Crystal & Symmetry & Case & Theory & Remark & Result \\
\hline
wurtzite SnC (11$\bar{2}$0) surface & - & 7.1 Å film, hydrogen-capped & PBE0@PBE & - & calculated bandgap energy 4.27 eV \\
GeSn$_{2}$S$_{3}$Se$_{3}$ & #8 & freestanding sheet, 1 layer & DFT-LDA & - & hole eff. mass (directional harmonic avg.) 0.544 m_e \\
In$_{4}$AsPSb$_{2}$ & #6 & - & PET-OMat-S+D3(BJ) (machine-learned potential) & - & V/N 30.8 Å^3/atom \\
NbMoAl$_{10}$ & #148 & substitutional zinc impurity at the aluminum site (ZnAl) (next to 9 Al and 3 Nb), 10% Zn & r²SCAN & - & density of states within about 0.4 eV of the Fermi energy 0.376 states/eV per atom \\
zincblende AlP (110) surface & #216 & 3.9 Å film & GGA-PBEsol & - & E$_{surf}$ 0.81 J/m² \\
Cd$_{3}$F$_{2}$Br$_{4}$ & #139 & - & GGA-PBE & - & C$_{33}$ 88.01 GPa; C$_{44}$ 3.49 GPa \\
PtBi2 & P31m & neutral Bi vacancy (site 1 of 3), 27-atom cell, Pt-rich & GGA-PBE & - & ΔE$_{f}$ 0.70 eV \\
beta-tin Si & #141 & substitutional gallium atom (GaSi), 1 in 32 & GGA-PBEsol & - & substitution energy E$_{sub}$ 0.20 eV \\
Mn$_{3}$Sn & #194 & - & GGA-PBEsol & - & V/N 13.2 Å^3/atom \\
WIr2 & Fd-3m & - & r²SCAN & - & V/N 15.3 Å^3/atom \\
Ti$_{8}$Si$_{7}$Ge & #12 & substitutional arsenic impurity at the silicon site (AsSi) (site 2 of 5), 1 in 14 & r²SCAN & doubtful: it includes the strain energy of another functional's geometry & substitution energy E$_{sub}$ -0.11 eV \\
kesterite Cu$_{2}$ZnSnSe$_{4}$ & - & substitutional aluminum impurity at the tin site (AlSn), 1 in 4 & MACE-MPA-0+D3(BJ) (machine-learned potential) & - & substitution energy E$_{sub}$ -1.13 eV \\
MgZnSe2 & Cm & - & GGA-PBEsol & - & calculated bandgap energy 1.47 eV \\
PtMn & #123 & substitutional vanadium impurity at the manganese site, 1 in 16 & GGA-PBEsol & - & substitution energy E$_{sub}$ -0.28 eV \\
zincblende SnGe & - & - & MS2 & doubtful & density of states within about 0.2 eV of the Fermi energy 0.017 states/eV per atom \\
TaNbMoP3 & R3 & Te substituting for P, 1 in 12 & PET-OMat-S (machine-learned potential) & - & substitution energy E$_{sub}$ 2.55 eV \\
TaNbS4 & P-6m2 & P substituting for S (next to 3 Ta), 1 in 16 & PBE+D3(BJ) & - & unit-cell parameter a 3.302 Å; c 11.42 Å; average distance from the dopant site to its 3 nearest neighbors 2.478 Å; relative change in volume per atom -1.514 % \\
SiGeC$_{2}$ & #115 & substitutional nitrogen impurity at the carbon site (NC) (next to 4 Si), 1 in 16 & GGA-PBEsol & - & substitution energy E$_{sub}$ -0.48 eV \\
CaMn2Ge2 & I4/mmm & (100) surface, 3.9 Å film & MACE-MPA-0 (machine-learned potential) & - & E$_{surf}$ 1.27 J/m² \\
ordered Hf$_{0.5}$Ti$_{0.5}$GaAs & C2, monoclinic & - & GGA-PBEsol & - & unit-cell parameter a 5.103 Å; unit-cell edge length b 8.652 Å; c 5.144 Å; ρ$_{calc}$ 8.670 g cm⁻³; mean nearest-neighbor separation 2.667 Å; angle β between the conventional lattice vectors a and c 119.6 degrees \\
MnSnGe (100) surface & #129 & 6.5 Å film & GGA-PBE & not the ground state & magnetization M 0.86 μB per atom \\
AgPb$_{4}$O$_{4}$Cl & #85 & freestanding sheet, 2 layers & rev-vdW-DF2 & - & EA 3.20 eV \\
BaSrTiSnO$_{6}$ & #47 & - & MACE-MPA-0 (machine-learned potential) & - & G$_{Hill}$ 88.21 GPa; aggregate Young's modulus Y (VRH) 220.9 GPa; highest zone-center phonon frequency of the computed cell 705.4 cm-1; isotropic Poisson ratio (VRH) 0.252; longitudinal wave speed c$_{L}$ in a polycrystal 6.642 km/s; polycrystalline shear wave velocity 3.824 km/s \\
C14 Mg2Y & P63/mmc & (10-10) surface, 10.4 Å film & PET-OMat-S (machine-learned potential) & - & E$_{surf}$ 0.81 J/m² \\
MgZnSi$_{2}$N$_{4}$ & #7 & - & r²SCAN & doubtful: it includes the strain energy of another functional's geometry & heat of formation -1.22 eV/atom \\
InAl$_{3}$As$_{4}$ (010) surface & #8 & 10.2 Å film & GGA-PBE & - & EA 4.26 eV \\
Rb2K3Ba3 & Pmma & neutral Rb vacancy (14-fold site), 32-atom cell & GGA-PBEsol & - & average outward displacement of the defect's nearest neighbors -0.087 Å; maximum displacement of a host atom from its unrelaxed position 0.641 Å \\
Pb2Si3C5 & C2 & - & GGA-PBE & - & closest atom–atom distance 1.887 Å \\
RuNiSi$_{4}$ & #123 & substitutional gold impurity at the ruthenium site (AuRu), 1 in 4 & GGA-PBE & - & density of states within about 0.4 eV of the Fermi energy 0.260 states/eV per atom \\
Ti$_{2}$HfCN$_{2}$ & #8 & neutral carbon vacancy (VC), under -1.5% of biaxial strain in the (11-20) plane, 24-atom cell, from the pure elements & PET-MAD-S 1.6 (machine-learned potential) & - & ΔE$_{f}$ 1.69 eV \\
half-Heusler MgAuSn & F-43m & neutral Mg vacancy, 24-atom cell & GGA-PBEsol & - & average outward displacement of the defect's nearest neighbors 0.023 Å; maximum displacement of a host atom from its unrelaxed position 0.057 Å \\
Al$_{3}$GaP$_{2}$N$_{2}$ & #36 & - & GGA-PBEsol & doubtful: the gap is so narrow that the bands may be crossed or inverted & calculated bandgap energy 0.14 eV \\